{"formula": "Nb3Te4 (0001)", "sg": "P6_3/m", "case": "9.1 Å thick layer", "xc": "optB88-vdW", "computed band gap [eV]": 0.00, "observed": "bulk Nb3Te4 (Nb3Te4 type, P63/m): band gap = 0 eV (a metal, no gap)"}
{"formula": "zinc-blende AlP", "sg": "F-43m", "xc": "GW (G₀W₀@PBE)", "computed band gap [eV]": 2.25, "observed": "band gap = 2.45 eV (300 K)"}